First-principles data

formula	system	functional	remark	total electron-impact ionization cross section at 100 eV [Å²]	total electron-impact ionization cross section at 200 eV [Å²]	total electron-impact ionization cross section at 500 eV [Å²]	total electron-impact ionization cross section at 1000 eV [Å²]
gaseous NFBr2	name: dibromofluoroamine	binary-encounter-Bethe (BEB) theory on Hartree-Fock orbitals with an ωB97M-V threshold	not checked against measurements	9.56	7.66	4.55	2.77
gaseous MoO2MeCl	name: chloro(methyl)dioxomolybdenum	binary-encounter-Bethe (BEB) theory on Hartree-Fock orbitals with an ωB97M-V threshold	not checked against measurements; Hartree-Fock's electronic state may differ from DFT's	11.5	9.61	5.87	3.61